Calculated properties

compound  symmetry  system  functional  remark  result
dissociation of adsorbed cyclo[CCHCHCHCH] into cyclo[CCCHCHCH]* and H* on Al/Rh-terminated RhAl(110)  -  -  RPBE//rev-vdW-DF2  not checked against measurements  ΔE_rxn (species adsorbed separately) -0.25 eV
TiO2 in the anatase structure with Ti-site substitution of 1 Hf per 8 f.u.  -  (101) film at +2% biaxial strain, space group P1, the ideal anatase cell's axes  r²SCAN+rVV10  not checked against measurements; includes local shifts around the defects  average Ti polar off-centering along a 0.005 Å; average polar displacement of Ti along b 0.009 Å; mean Ti polar displacement along the c axis 0.003 Å
gas-phase reaction Cu(nacnac)(thf) → Cu(nacnac) + THF  -  nacnac: N,N'-dimethyl-2,4-pentanediiminato, thf: tetrahydrofuran  ωB97M(2)//PBE0-D3(BJ)  this method missed its lab check  DH_298 (bond dissociation enthalpy) 47.8 kJ/mol
beta-Si3N4  P63/m  interstitial Ir, net spin 0 μB at charge +3 and 1 μB at charge +2  DFT-HSE06  the carrier changes its orbital on the way; such barriers missed their lab check, and real ones can be far lower  classical hole trapping barrier from configuration-coordinate potential energy curves, defect charge +2 before capture 0.08 eV; Marcus barrier for hole capture in charge state +2 0.08 eV